First-principles data

formula  symmetry  system  theory  remark  average volume per atom [Å3/atom]
Bi3S3Sb  P21/m  -  DFT (r2SCAN)  -  31.5
Ca4MgTe5  R-3m  -  DFT-PBEsol  -  30.1
ordered Ta0.5Nb0.5W  Pmmm  biaxial ε∥ = -1.5%, (001) plane  DFT-PBEsol  -  16.2
Ba2Ni3Pt  R-3m  -  r²SCAN+rVV10  -  18.4
Sr2FeNbO6  C2/m  +2.4% uniaxial strain along [010]  r²SCAN+rVV10  not the ground state  12.6
V3Te2Se4  Cm  +1% uniaxial strain along [010]  r²SCAN+D3(BJ)  -  21.3
ordered In0.5Ga0.5P  P3m1  biaxial ε∥ = -3%, (0001) plane  GFN1-xTB (tight binding)  -  23.2
Ag4TiGeSe2Te4  Cm  -  PET-MAD-S 1.6 (machine-learned potential)  -  29.4
Ba2CuPd3Zn4  C222  ε_[100] = -1%, uniaxial  PET-OMAD-S (machine-learned potential)  -  20.1
In3Rh2Ru  I4/mmm  biaxial ε∥ = +0.75%, (001) plane  DFT-PBEsol  -  16.3
AuFe2MoN  P4/mmm  -  LAK  doubtful  13.4
FeGa3La4O12  P-1  -  DFT (r2SCAN)  -  11.9
SrPtP6  C2/m  -  DFT (r2SCAN)  -  21.8
Ga2SeTe2  Imm2  ε_[100] = +2.25%, uniaxial  hybrid DFT (HSE06)  -  30.8
cesium hexafluoroiodate(V)  R-3  -  DFT (r2SCAN)  -  18.5
CoPd  R-3m  external pressure of 9 GPa  DFT (r2SCAN)  -  12.6